## monoclinic SrPb2CrCl8 in P2/m
r²SCAN+U+rVV10 results
magnetic moment: 0.00 μB/atom

## hexagonal HfZr5 in P6/mmm
r2SCAN meta-GGA results
volume: 22.9 Å³/atom